When Zr4ZnAl [#97] is calculated with r²SCAN, the average volume of zirconium atoms by Bader partitioning is 19.9 Å³, the average volume of zinc atoms by Bader partitioning is 22.3 Å³ and the average volume of aluminum atoms by Bader partitioning is 19.7 Å³. We ran r²SCAN on CeCuCd [#189] and found that its Cd 4d orbital occupancy per atom is 9.9 and its barycentre of the filled part of the Cd 4d band referenced to the Fermi energy is -8.95 eV. We ran r²SCAN on Sr2Zn3Ga5 [P-4m2] and found that its ε′(633 nm) is -6.9 and its imaginary part of the dielectric constant at a wavelength of 633 nm is 24. When Zr2Ti3Al [#190] is calculated with r²SCAN, the ωp is 2.18 eV, the root mean square (RMS) electron velocity on the Fermi surface is 1.82 ×10⁵ m/s, the ρ0 × λ is 20.2 ×10⁻¹⁶ Ω m², the smallest intraband plasma frequency is 1.81 eV, the max. plasma freq. is 2.35 eV and the product of resistivity and electron mean free path along the most favourable axis is 18.2 ×10⁻¹⁶ Ω m². When CaLa3Ga4 [#123] is calculated with r²SCAN, the closest Ca–Ga contact distance is 3.22 Å and the closest La–Ga contact distance is 3.22 Å. When Zr4Mo2In3C3 [#15] is calculated with r²SCAN, the electronic DOS at the Fermi energy is 0.35 per eV per atom. We ran r²SCAN on La4Pt2Au3 [#164] and found that its modulus of rigidity (G) is 18.9 GPa, its Young modulus is 52.1 GPa, its Poisson ratio (ν) is 0.38, its density ρ is 11.5 g/cm^3, its bulk modulus −V(∂P/∂V) is 62.3 GPa and its A^U is 1.2. We ran r²SCAN on Zn2GeSiP4 [I-4] and found that its electron effective mass m* is 0.59 m0. When RuAs3O9 [#2] is calculated with r²SCAN, the volume is 15.8 Å³/atom. When Cu2U3S7 [#173] is calculated with r²SCAN, the mean atoms-in-molecules (AIM) charge on Cu is 0.48 e, the mean atoms-in-molecules (AIM) charge on U is 2.10 e and the mean atoms-in-molecules (AIM) charge on S is -1.04 e. When Ba2CoPtN [#123] is calculated with r²SCAN, the computed energy gap including spin-orbit interaction is 0.00 eV. We ran r²SCAN shifted to the HSE06 gap on Bi4O5I2 [#4] and found that its RI (long-wavelength limit) is 2.40, its clamped-ion dielectric permittivity ε(∞) is 5.77, its index of refraction at 589 nm is 2.54, its long-wavelength Δn is 0.058, its refractive-index anisotropy at 589 nm is 0.071 and its Abbe value is 14.